Formula, System, Functional, Remark, "Log10 of the rate constant in cm³ molecule⁻¹ s⁻¹ (100 °C, high-pressure limit)", "Log10 of the rate constant in cm³ molecule⁻¹ s⁻¹ (200 °C, high-pressure limit)", "Log10 of the rate constant in cm³ molecule⁻¹ s⁻¹ (300 °C, high-pressure limit)", "Log10 of the rate constant in cm³ molecule⁻¹ s⁻¹ (400 °C, high-pressure limit)"
gas-phase ligand exchange Rh(Me-amd)(CO)2 + SiH3N(CH3)2 → Rh(N(CH3)2)(CO)2 + SiH3N(C(CH3)(NCH3))(CH3), "Me-amd: N,N'-dimethylacetamidinate", transition-state theory with Eckart tunneling on PW6B95-D3(BJ)//ωB97X-D3(BJ), "not checked against measurements; in ωB97M-V at 300 °C it's limited by the products' separation, so only an upper bound", -24.2, -21.1, -19.3, -18.7